Calculated properties

At the r2SCAN with semicore states level, a Ga atom (bonded to 4 O at 1.83 to 1.89 Å) (the higher in coupling of 2 such) in amorphous phase of In-Ga-Zn-O with 3:2:1 cation stoichiometry (defect-free, melt-quenched sample 8) (remark: such values missed their lab check; a learned potential made the glass) shows a ⁷¹Ga NMR quadrupolar coupling parameter C_Q of 16.7 MHz. At the HSE06 hybrid DFT level, C on O's site next to interstitial Cu in monoclinic HfO2 in P21/c (charge 0, spin 1/2, on the O site with 4 Hf at a mean 2.20 Å, about C1 symmetry, nucleus: C with 1 Cu at 1.87 Å and 4 Hf at 2.20 to 2.33 Å, part of the defect and with the most spin) shows a ¹³C hyperfine tensor eigenvalue with the smallest absolute value of -14.8 MHz, a middle principal component of the carbon-13 HFC tensor (ordered by magnitude) of -15.7 MHz, a largest-magnitude principal value of the ¹³C hyperfine tensor of 145 MHz and a part of the ¹³C hyperfine constant a_iso due to core-electron spin polarization of -61.8 MHz.